## an α-In2Se3-type monolayer of GaInSe2Te (Se-Ga-Te-In-Se from the bottom), the polar form is the one with its fourfold metal below, uniform polarization reversal at fixed lattice, starting with the fourfold metal below and sixfold above, s is the path length over all atoms
r²SCAN+rVV10 results
remark: not checked against measurements; rough, as the gap is nearly or fully closed; the gap closes away from the polar form, so it's sensitive to the k-mesh
ΔE at s = 2.45 Å: 147.0 meV per 5-atom cell
ΔE at s = 2.75 Å: 173.1 meV per 5-atom cell
ΔE at s = 3.14 Å: 225.9 meV per 5-atom cell
ΔE at s = 3.49 Å: 285.9 meV per 5-atom cell
ΔE at s = 3.87 Å: 293.0 meV per 5-atom cell
ΔE at s = 4.23 Å: 291.3 meV per 5-atom cell